First-principles data

According to r2SCAN+rVV10, the band of the Si-O stretch of OH bonded to Si (mixed with the bend of OH bonded to Si; motion of the slab's own bonds; 3 modes per cell) at the reacting site before the step O-H* + MoOCl4 → O-MoOCl3* + HCl on (101)-oriented alpha-cristobalite SiO2 with 4.9 Q3 Si-OH surface sites per nm² (1.6 nm² supercell) (remark: such values missed their lab check in r2SCAN+rVV10) has a min. harmonic freq. in the band of 891 cm^-1, an upper end of the band's harmonic frequency range of 921 cm^-1, an ω_harm for an E-field along the surface normal of 920 cm^-1 and a harmonic wavenumber ν̃ probed by an in-plane electric field of 904 cm^-1.
According to r2SCAN with semicore states, a Ga atom (bonded to 5 O at 1.85 to 2.09 Å) in amorphous 10:1:1 indium-gallium-zinc oxide (non-defective cell, melt-quench realization 4) (remark: such values missed their lab check; a learned potential made the glass) has a ⁷¹Ga C_Q of 11.7 MHz.